transition-state theory on rev-vdW-DF2//r2SCAN+rVV10 run on stepped Si(001)-(2×1) with rebonded SB steps, H-terminated except at the reaction site, reaction H2O(g) → OH* + H* (dissociative adsorption) at the two atoms of the upper terrace's last dimer (bare Si and bare Si), slab model with a 4.73 nm² lateral cell (remark: r2SCAN+rVV10 missed its lab check on barriers) finished: log₁₀ of the rate of crossing the barrier from the gas, per free site, in s⁻¹, at p = 1 Torr and T = 600 °C = 4.7, log₁₀ of the rate of crossing the barrier from the gas, per free site, in s⁻¹, at p = 1 Torr and T = 800 °C = 4.3, log₁₀ of the rate of crossing the barrier from the gas, per free site, in s⁻¹, at p = 1 Torr and T = 1000 °C = 4.1, log10 of the rate constant in s⁻¹ from the adsorbed state at 400 °C = 12.1, log10 of the rate constant in s⁻¹ from the adsorbed state at 600 °C = 12.2, log10 of the rate constant in s⁻¹ from the adsorbed state at 800 °C = 12.3